Computed values

crystal	symmetry	system	functional	remark	result	experimental value
Sr6TeSe2I6	C2/m, monoclinic	-	rev-vdW-DF2	-	mixing enthalpy with respect to R-3m Sr2TeI2 and R-3m Sr2SeI2 4.602 meV per atom	-
alpha-NiMoO4	-	-	OFR2	-	theoretical widest gap in the density of states around E_F 1.603 eV; theoretical energy gap between occupied and unoccupied states 1.603 eV	optical gap 2.81 eV (powder, UV-Vis diffuse reflectance)
SbVO4	I41md, tetragonal	-	r²SCAN-L	-	maximum local spin moment 1.816 μ_B	-
TaMo3S7Se	P3m1	P substituting for Se, 1 in 4	BEEF-vdW	-	D(E) averaged from about 0.4 eV below to about 0.4 eV above E_F 0.297 states/eV per atom	-
LiTiTe2	P-3m1, trigonal	(11-20) face, d_slab = 9.7 Å	DFT (r2SCAN)	-	magnetic moment per atom 0.15 μB per atom	-
NbWS3Se	P3m1	-	GFN1-xTB (tight binding)	doubtful: it relaxed to a cell whose proportions differ from the given one's by over 8%	D(E) averaged from about 0.4 eV below to about 0.4 eV above E_F 0.532 states/eV per atom	-
MgNiSi	P4/nmm, tetragonal	Ni_Mg[0], vs. pure elements, 48 atoms/cell	DFT-LDA	doubtful: it includes the strain energy of another functional's geometry	ΔE_f 1.11 eV	-
BaPtGa	P213, cubic	(001) face, d_slab = 6.8 Å	hybrid DFT (HSE06)	-	D(E) averaged from about 0.2 eV below to about 0.2 eV above E_F 0.319 states/eV per atom	-
Fe3Al	Fm-3m, cubic	Ir_Fe (next to 8 Fe), 1/24 substitution	DFT (r2SCAN)	-	cell length a 5.808 angstrom; average distance from the dopant site to its 8 nearest neighbors 2.564 angstrom; change in cell volume per atom 1.130 %	-
TiCoPtAl	R3m, rhombohedral	-	DFT (r2SCAN)	-	maximum local spin moment 1.667 μ_B	-
Fe8Ga	Immm, orthorhombic	-	hybrid DFT (HSE06)	-	magnetic moment per atom 2.42 μB per atom	-
La2MoO6	P21/c	neutral La interstitial, 36-atom cell	hybrid DFT (HSE06)	doubtful: two programs disagree under PBEsol	theoretical energy gap between occupied and unoccupied states 1.760 eV	-
Cd2GeSe4	I-4, tetragonal	As_Se, 1/20 substitution	hybrid DFT (HSE06)	-	cell length a 5.752 angstrom; lattice parameter c 11.64 angstrom; average distance from the dopant site to its 3 nearest neighbors 2.570 angstrom; change in cell volume per atom 0.341 %	-
Al2GeSe	I-42d	-	DFT (PBEsol)	-	frequency of the lowest Γ-point optical mode (negative values denote imaginary frequencies) 77.92 cm-1	-
SrCu2AsSb	P4/nmm, tetragonal	(100) face, d_slab = 4.4 Å	DFT (PBEsol)	-	theoretical E_g 0.00 eV	-
ordered Sn0.5Ge0.5Se	-	As_Se (next to 2 Ge and 1 Sn) in a sheet, 1/16 substitution	DFT (PBEsol)	-	cell length a 4.119 angstrom; cell length b 8.183 angstrom; thickness between the outermost atoms 2.945 angstrom; relative change in area per atom -1.155 %	-
Sn5Se6	C2/m, monoclinic	-	DFT (PBEsol)	-	D(E) averaged from about 0.4 eV below to about 0.4 eV above E_F 0.410 states/eV per atom; Hill-averaged shear modulus G_H 19.70 GPa; VRH Young's modulus 51.41 GPa; Poisson's ratio (Voigt–Reuss–Hill average) 0.305	-
Ti6MoCo5	Cmmm, orthorhombic	-	r²SCAN+rVV10	-	theoretical E_g 0.00 eV	-
Mn5Si3-type Y5Si3	-	Re_Si, 1/12 substitution	hybrid DFT (HSE06)	-	energy of substitution 3.13 eV	-
Co2Fe	I4/mcm	-	DFT (PBEsol)	-	cell length a 5.484 angstrom; lattice parameter c 4.381 angstrom; density 8.756 g/cm³; mean nearest-neighbour distance 2.250 angstrom; shortest interatomic distance d_min 2.191 angstrom	-
ordered Mg2Sn0.5Ge0.5O4	F-43m, cubic	-	SCAN0	-	mean atomic volume 10.4 A^3/atom	-
AgS2TaO7	Cmcm, orthorhombic	-	MACE-MPA-0+D3(BJ) (machine-learned potential)	-	Hill-averaged shear modulus G_H 24.85 GPa; VRH Young's modulus 61.37 GPa; highest zone-center phonon frequency of the computed cell 950.8 cm-1; Poisson's ratio (Voigt–Reuss–Hill average) 0.235	-
ordered In0.6Ga0.4P0.4As0.6	Cm, monoclinic	C_P (next to 2 Ga and 2 In), 1/6 substitution	DFT-LDA	doubtful: it includes the strain energy of another functional's geometry	energy of substitution 3.12 eV	-
MgCd3Zn2O6	Pm	Al substituting for Zn (site 1 of 2), 1 in 4	DFT (r2SCAN)	-	energy of substitution -3.37 eV	-
Fe2CoPtB2	Fmm2, orthorhombic	-	HISS	-	theoretical E_g 0.00 eV	-
CdHfF6	-	(001)-oriented slab, thickness ~8 Å, H replacing the outermost F atoms	hybrid DFT (HSE06)	-	theoretical E_g 4.20 eV	-
MnFe2Ga	Immm, orthorhombic	(010) face, d_slab = 6.0 Å	hybrid DFT (HSE06)	-	D(E) averaged from about 0.2 eV below to about 0.2 eV above E_F 0.292 states/eV per atom; spin polarisation near the Fermi level -1.30 %; maximum local spin moment 4.081 μ_B	-
Ti4Cu2O	Fd-3m	B substituting for O, 1 in 4	hybrid DFT (HSE06)	-	energy of substitution 4.83 eV	-
Zr4NiS8	C2/m, monoclinic	V_S[0] (site 3 of 3), vs. pure elements, 26 atoms/cell	DFT (r2SCAN)	-	ΔE_f 3.74 eV	-
trigonal K2SiH6	-	(11-20) face, d_slab = 7.9 Å	hybrid DFT (HSE06)	-	slab thickness between the outermost nuclei 7.496 angstrom; shortest interatomic distance d_min 1.549 angstrom	-
MoCoGa	I4mm, tetragonal	V_Co[0], supercell of 27 atoms	hybrid DFT (HSE06)	-	D(E) averaged from about 0.4 eV below to about 0.4 eV above E_F 0.391 states/eV per atom; spin polarisation near the Fermi level -35.91 %; maximum local spin moment 1.635 μ_B	-
CsAlCl4	Pnma	(100) surface, 17.5 Å film	HISS	-	CBM depth below vacuum 1.24 eV	-